Calculated properties

With r2SCAN-D4/SMD//B3LYP-D4, we obtain for the aqueous reaction H2O2 + Zr(OH)3(NHZrF3) → ZrF3(OOH) + Zr(OH)3(NH2) (undissociated molecules at 1 mol/L in pure water, no explicit solvent) (remark: checked against only a few measurements) a reaction free energy at 25 °C of -74.8 kJ/mol.
Calculations on the conversion of SiF$_{3}$(OSi(OSiH$_{3}$)$_{3}$) and H$_{2}$O into SiF$_{3}$(OH) and Si(OH)(OSiH$_{3}$)$_{3}$ in water (1 M in pure H2O, no dissociation, no explicit solvent waters) with r2SCAN-D4/SMD//B3LYP-D4 (remark: checked against only a few measurements) yield a reaction free energy at 25 °C of -4.8 kJ/mol.